Simulation summary

cubic BaInSn$_4$ (#216), tin-119 Mössbauer spectra / r²SCAN / isomer shift against CaSnO3 or SnO2 (Sn) 2.56 mm/s / quadrupole splitting (Sn) -0.48 mm/s / field gradient Vzz (Sn) 5.85 ×10²¹ V/m² / field gradient's asymmetry (Sn) 0.00
Rb2Au2Sn (C2/c), 119Sn Mössbauer spectrum / r²SCAN / isomer shift against CaSnO3 or SnO2 (Sn) 2.24 mm/s / quadrupole splitting (Sn) -1.06 mm/s / field gradient Vzz (Sn) 12.6 ×10²¹ V/m² / field gradient's asymmetry (Sn) 0.32
monoclinic TiSnF$_6$ (#12), tin-119 Mössbauer spectra / r²SCAN / isomer shift against CaSnO3 or SnO2 (Sn) 4.64 mm/s / quadrupole splitting (Sn) -0.08 mm/s / field gradient Vzz (Sn) 0.95 ×10²¹ V/m² / field gradient's asymmetry (Sn) 0.36
rhombohedral Li$_3$Y$_3$SnS$_8$ (#166), tin-119 Mössbauer spectra / r²SCAN / isomer shift against CaSnO3 or SnO2 (Sn) 1.04 mm/s / quadrupole splitting (Sn) 0.11 mm/s / field gradient Vzz (Sn) -1.34 ×10²¹ V/m² / field gradient's asymmetry (Sn) 0.00
SrAu2Sn2 (I4/mmm), 119Sn Mössbauer spectrum / r²SCAN / isomer shift against CaSnO3 or SnO2 (Sn) 2.20 mm/s / quadrupole splitting (Sn) 0.92 mm/s / field gradient Vzz (Sn) -11.1 ×10²¹ V/m² / field gradient's asymmetry (Sn) 0.00
Li2CeSnCl8 (P-1), 119Sn Mössbauer spectrum / r2SCAN+rVV10 / isomer shift against CaSnO3 or SnO2 (Sn) 4.15 mm/s / quadrupole splitting (Sn) 0.74 mm/s / field gradient Vzz (Sn) -8.07 ×10²¹ V/m² / field gradient's asymmetry (Sn) 0.81
monoclinic tin tungstate (#13), tin-119 Mössbauer spectra / r²SCAN / isomer shift against CaSnO3 or SnO2 (Sn) 3.70 mm/s / quadrupole splitting (Sn) 1.19 mm/s / field gradient Vzz (Sn) -13.7 ×10²¹ V/m² / field gradient's asymmetry (Sn) 0.57
tetragonal Ca$_5$Au$_2$Sn (#140), tin-119 Mössbauer spectra / r²SCAN / isomer shift against CaSnO3 or SnO2 (Sn) 1.87 mm/s / quadrupole splitting (Sn) -0.16 mm/s / field gradient Vzz (Sn) 1.88 ×10²¹ V/m² / field gradient's asymmetry (Sn) 0.00